{"compound": "Pb3Mg3(TeO6)(PO4)2", "space_group": "#150", "method": "DFT-r2SCAN", "per-atom electron population of the occupied Pb(6s) states": 1.9, "centroid of the occupied Pb 6s PDOS (E_VBM = 0) [eV]": -4.89, "per-atom electron population of the occupied Pb(6p) states": 0.9, "centroid of the occupied Pb 6p PDOS (E_VBM = 0) [eV]": -2.70, "per-atom electron population of the occupied P(3p) states": 1.0, "centroid of the occupied P 3p PDOS (E_VBM = 0) [eV]": -4.92}
{"compound": "Co4SnSe8", "space_group": "#216", "method": "DFT-r2SCAN", "per-atom electron population of the occupied Co(3d) states": 7.7, "centroid of the occupied Co 3d PDOS (E_VBM = 0) [eV]": -1.34, "per-atom electron population of the occupied Sn(5s) states": 1.4, "centroid of the occupied Sn 5s PDOS (E_VBM = 0) [eV]": -8.13, "per-atom electron population of the occupied Sn(5p) states": 2.0, "per-atom electron population of the occupied Se(4p) states": 4.4}
{"compound": "CsFeZrSe3", "space_group": "#11", "method": "r2SCAN+rVV10", "per-atom electron population of the occupied Cs(5p) states": 6.0, "centroid of the occupied Cs 5p PDOS (E_VBM = 0) [eV]": -9.33, "per-atom electron population of the occupied Fe(3d) states": 6.6, "centroid of the occupied Fe 3d PDOS (E_VBM = 0) [eV]": -2.60, "per-atom electron population of the occupied Zr(4d) states": 2.8, "per-atom electron population of the occupied Se(4p) states": 4.8}
{"compound": "NiCuAs", "space_group": "#129", "method": "DFT-r2SCAN", "per-atom electron population of the occupied Ni(3d) states": 8.9, "Ni 3d-band center vs. EF (occupied states) [eV]": -2.19, "per-atom electron population of the occupied Cu(3d) states": 9.7, "Cu 3d-band center vs. EF (occupied states) [eV]": -3.03, "per-atom electron population of the occupied As(4s) states": 1.7, "As 4s-band center vs. EF (occupied states) [eV]": -11.92}
{"compound": "NiPtCuGa", "space_group": "#47", "method": "DFT-r2SCAN", "per-atom electron population of the occupied Ni(3d) states": 8.9, "Ni 3d-band center vs. EF (occupied states) [eV]": -1.48, "per-atom electron population of the occupied Pt(5d) states": 9.0, "Pt 5d-band center vs. EF (occupied states) [eV]": -3.81, "per-atom electron population of the occupied Cu(3d) states": 9.7, "Cu 3d-band center vs. EF (occupied states) [eV]": -2.98}
{"compound": "RuAgAs", "space_group": "#129", "method": "DFT-r2SCAN", "per-atom electron population of the occupied As(4p) states": 3.5, "As 4p-band center vs. EF (occupied states) [eV]": -4.45}
{"compound": "C16H14N2O3", "space_group": "P-1", "method": "r2SCAN+rVV10", "per-atom electron population of the occupied N(2p) states": 3.6, "centroid of the occupied N 2p PDOS (E_VBM = 0) [eV]": -4.87}
{"compound": "zirconium thallium carbide MAX phase", "method": "DFT-r2SCAN", "per-atom electron population of the occupied Zr(4d) states": 2.9, "per-atom electron population of the occupied Tl(6s) states": 1.4, "Tl 6s-band center vs. EF (occupied states) [eV]": -6.38, "per-atom electron population of the occupied Tl(6p) states": 2.2, "Tl 6p-band center vs. EF (occupied states) [eV]": -2.11, "per-atom electron population of the occupied C(2p) states": 3.3}
{"compound": "Bi2IrO6", "space_group": "#136", "method": "DFT-r2SCAN", "per-atom electron population of the occupied Bi(6s) states": 1.6, "Bi 6s-band center vs. EF (occupied states) [eV]": -8.99, "per-atom electron population of the occupied Bi(6p) states": 1.2, "Bi 6p-band center vs. EF (occupied states) [eV]": -4.94, "per-atom electron population of the occupied Ir(5d) states": 6.3, "Ir 5d-band center vs. EF (occupied states) [eV]": -4.47}
{"compound": "Sr2Ni2GeN", "space_group": "#71", "method": "DFT-r2SCAN", "per-atom electron population of the occupied Ni(3d) states": 8.8, "Ni 3d-band center vs. EF (occupied states) [eV]": -2.20, "per-atom electron population of the occupied Ge(4s) states": 1.6, "Ge 4s-band center vs. EF (occupied states) [eV]": -9.10, "per-atom electron population of the occupied Ge(4p) states": 3.7, "Ge 4p-band center vs. EF (occupied states) [eV]": -2.90}
{"compound": "Li2SrTa2O7", "space_group": "I4/mmm", "method": "DFT-r2SCAN", "per-atom electron population of the occupied Ta(5d) states": 2.4, "centroid of the occupied Ta 5d PDOS (E_VBM = 0) [eV]": -3.82, "per-atom electron population of the occupied O(2p) states": 5.0, "centroid of the occupied O 2p PDOS (E_VBM = 0) [eV]": -2.31}
{"compound": "BaMg3Ag", "space_group": "P21/m", "method": "DFT-r2SCAN", "per-atom electron population of the occupied Ba(5p) states": 6.0, "Ba 5p-band center vs. EF (occupied states) [eV]": -14.04, "per-atom electron population of the occupied Ag(4d) states": 9.9, "Ag 4d-band center vs. EF (occupied states) [eV]": -5.17}
{"compound": "Ca3Y2UN6", "space_group": "#12", "method": "DFT-r2SCAN", "per-atom electron population of the occupied N(2p) states": 4.3, "centroid of the occupied N 2p PDOS (E_VBM = 0) [eV]": -1.28}
{"compound": "TbFe4Al8", "space_group": "#139", "method": "DFT-r2SCAN", "per-atom electron population of the occupied Tb(5d) states": 2.5, "Tb 5d-band center vs. EF (occupied states) [eV]": -2.60, "per-atom electron population of the occupied Fe(3d) states": 6.9, "Fe 3d-band center vs. EF (occupied states) [eV]": -2.27, "per-atom electron population of the occupied Al(3p) states": 2.3, "Al 3p-band center vs. EF (occupied states) [eV]": -3.81}
{"compound": "YNiP", "space_group": "#187", "method": "DFT-r2SCAN", "per-atom electron population of the occupied Y(4d) states": 2.1, "Y 4d-band center vs. EF (occupied states) [eV]": -2.85, "per-atom electron population of the occupied Ni(3d) states": 8.9, "Ni 3d-band center vs. EF (occupied states) [eV]": -2.04, "per-atom electron population of the occupied P(3p) states": 4.0, "P 3p-band center vs. EF (occupied states) [eV]": -3.91}
{"compound": "Rb5ThF9", "space_group": "#36", "method": "DFT-r2SCAN", "per-atom electron population of the occupied F(2p) states": 5.7, "centroid of the occupied F 2p PDOS (E_VBM = 0) [eV]": -1.19}
{"compound": "C28H8F10S4", "space_group": "#2", "method": "r2SCAN+rVV10", "per-atom electron population of the occupied C(2p) states": 2.5, "centroid of the occupied C 2p PDOS (E_VBM = 0) [eV]": -6.09, "per-atom electron population of the occupied H(1s) states": 0.7, "centroid of the occupied H 1s PDOS (E_VBM = 0) [eV]": -7.18, "per-atom electron population of the occupied S(3p) states": 3.8, "centroid of the occupied S 3p PDOS (E_VBM = 0) [eV]": -4.37}
{"compound": "C16H17NO3", "space_group": "#2", "method": "r2SCAN+rVV10", "per-atom electron population of the occupied C(2p) states": 2.8, "centroid of the occupied C 2p PDOS (E_VBM = 0) [eV]": -4.74, "per-atom electron population of the occupied H(1s) states": 0.7, "centroid of the occupied H 1s PDOS (E_VBM = 0) [eV]": -5.04, "per-atom electron population of the occupied O(2p) states": 4.5, "centroid of the occupied O 2p PDOS (E_VBM = 0) [eV]": -3.51}
{"compound": "Heusler DyPd2In", "method": "DFT-r2SCAN", "per-atom electron population of the occupied In(5p) states": 2.2, "In 5p-band center vs. EF (occupied states) [eV]": -2.70}
{"compound": "YIn", "space_group": "#63", "method": "DFT-r2SCAN", "per-atom electron population of the occupied Y(4d) states": 1.9, "Y 4d-band center vs. EF (occupied states) [eV]": -1.49, "per-atom electron population of the occupied In(5s) states": 1.1, "In 5s-band center vs. EF (occupied states) [eV]": -5.64, "per-atom electron population of the occupied In(5p) states": 2.5, "In 5p-band center vs. EF (occupied states) [eV]": -1.80}
{"compound": "CaAg2F8", "space_group": "I422", "method": "DFT-r2SCAN", "per-atom electron population of the occupied Ag(4d) states": 8.9, "centroid of the occupied Ag 4d PDOS (E_VBM = 0) [eV]": -3.00, "per-atom electron population of the occupied F(2p) states": 5.6, "centroid of the occupied F 2p PDOS (E_VBM = 0) [eV]": -2.14}
{"compound": "Mg3PtZn", "space_group": "#59", "method": "DFT-r2SCAN", "per-atom electron population of the occupied Pt(5d) states": 9.5, "Pt 5d-band center vs. EF (occupied states) [eV]": -3.54, "per-atom electron population of the occupied Zn(3d) states": 10, "Zn 3d-band center vs. EF (occupied states) [eV]": -7.56}
{"compound": "Ba2IrCuGa6", "space_group": "R-3m", "method": "DFT-r2SCAN", "per-atom electron population of the occupied Ga(4s) states": 1.2, "Ga 4s-band center vs. EF (occupied states) [eV]": -6.47, "per-atom electron population of the occupied Ga(4p) states": 2.3, "Ga 4p-band center vs. EF (occupied states) [eV]": -3.22}
{"compound": "GdCrON", "space_group": "#29", "method": "DFT-r2SCAN", "per-atom electron population of the occupied O(2p) states": 4.9, "centroid of the occupied O 2p PDOS (E_VBM = 0) [eV]": -4.91, "per-atom electron population of the occupied N(2p) states": 4.2, "centroid of the occupied N 2p PDOS (E_VBM = 0) [eV]": -3.51}